DFT results

Q: What does r2SCAN meta-GGA give for the (011) surface of CsLaZnTe3 (space group Cmcm)?
A: The surface energy is 0.3 J/m².

Task: estimate the r2SCAN+rVV10 result for monoclinic Ba2Ca2Bi3 (20-1) (space group C2/m, #12).
Answer: surface energy 0.6 J/m²

Task: estimate the r2SCAN meta-GGA result for triclinic Mg16Sn8Ge8SbP31 (201) (space group P1, #1).
Answer: surface energy 0.8 J/m²

Task: estimate the RPBE result for orthorhombic Tl2BiTe3 (105) (space group Immm, #71).
Answer: surface energy 0.0 J/m²

Q: What does DFT-LDA give for rhombohedral ordered LaTe0.25S0.75 (01-18) (space group R-3m, #166)?
A: The surface energy is 0.7 J/m².

Task: estimate the r2SCAN meta-GGA result for orthorhombic YNiCu (130) (space group Cmcm, #63) (spin polarisation off).
Answer: surface energy 1.3 J/m²

Task: estimate the r2SCAN+rVV10 result for trigonal AlSiCN (11-20) (space group P3m1, #156).
Answer: surface energy 2.9 J/m²

Task: estimate the r2SCAN meta-GGA result for tetragonal Ra2CuScO4 (001) (space group P4/mmm, #123).
Answer: surface energy 1.3 J/m²

Q: What does r2SCAN meta-GGA give for hexagonal AcCu3 (11-20) (space group P63/mmc, #194)?
A: The surface energy is 1.0 J/m².

Task: estimate the r2SCAN meta-GGA result for orthorhombic Ti2TaC3 (010) (space group Immm, #71).
Answer: surface energy 1.7 J/m²

Task: estimate the r2SCAN+rVV10 result for monoclinic As4Se4 (10-1) (space group P21/c, #14).
Answer: surface energy 0.2 J/m²

Q: What does r2SCAN meta-GGA give for monoclinic Ca4Nb2O9 (100) (space group P21/c, #14)?
A: The surface energy is 1.1 J/m².

Q: What does r2SCAN+rVV10 give for rhombohedral Sb(N3)3 (0001) (space group R-3, #148)?
A: The surface energy is 0.1 J/m².

Task: estimate the r2SCAN+rVV10 result for cubic perovskite SrTaO3 (210) (space group Pm-3m, #221).
Answer: surface energy 1.4 J/m²

Task: estimate the r2SCAN+rVV10 result for tetragonal ScZrBi (001) (space group I4/mmm, #139).
Answer: surface energy 0.9 J/m²

Task: estimate the r2SCAN meta-GGA result for cubic ordered In0.25Ga0.75N (331) (space group P-43m, #215) (remark: may be polar).
Answer: surface energy 2.1 J/m²

Q: What does r2SCAN meta-GGA give for tetragonal AcAl12 (112) (space group I4/mmm, #139)?
A: The surface energy is 0.9 J/m².

Q: What does r2SCAN+U+rVV10 give for the (100) surface of FeVSbO6 (space group P42nm)?
A: The surface energy is 1.5 J/m².

Task: estimate the r2SCAN meta-GGA result for the (011) surface of CaAu2 (space group Imma).
Answer: surface energy 0.7 J/m²

Q: What does r2SCAN meta-GGA give for cubic Hf2TcOs (311) (space group Fm-3m, #225)?
A: The surface energy is 2.8 J/m².

Task: estimate the r2SCAN meta-GGA result for rhombohedral YZrCo7 (11-26) (space group R-3m, #166).
Answer: surface energy 2.2 J/m²

Q: What does r2SCAN meta-GGA give for monoclinic Y4Al2O9 (20-1)?
A: The surface energy is 1.3 J/m².

Q: What does r2SCAN+rVV10 give for tetragonal V3Te2 (001) (space group I4/mmm, #139)?
A: The surface energy is 0.2 J/m².

Task: estimate the r2SCAN meta-GGA result for the (010) surface of NaHoGeO4 (space group Pnma).
Answer: surface energy 1.0 J/m²

Q: What does r2SCAN meta-GGA give for tetragonal Ag2CdGeSe4 (110) (space group I-4, #82) (remark: perhaps lowered by a distortion)?
A: The surface energy is 0.4 J/m².

Q: What does r2SCAN meta-GGA give for the (01-12) surface of Lu2FeAl3 (space group R-3m)?
A: The surface energy is 1.6 J/m².

Q: What does r2SCAN+rVV10 give for tetragonal Tl9SmTe6 (112) (space group I4/m, #87)?
A: The surface energy is 0.4 J/m².

Q: What does r2SCAN meta-GGA give for cubic Zr3SnO8 (100) (space group P-43m, #215)?
A: The surface energy is 1.6 J/m².

Task: estimate the r2SCAN meta-GGA result for orthorhombic MoRu3P2 (121) (space group Pmc21, #26).
Answer: surface energy 2.2 J/m²

Task: estimate the r2SCAN meta-GGA result for the (411) surface of Ba3Rh4Sn4 (space group I-43m).
Answer: surface energy 0.9 J/m²

Task: estimate the r2SCAN+rVV10 result for chalcopyrite BeSnP2 (213) (remark: may be polar).
Answer: surface energy 1.2 J/m²

Q: What does r2SCAN+rVV10 give for tetragonal La4InSb2 (100) (space group I-42d, #122)?
A: The surface energy is 0.9 J/m².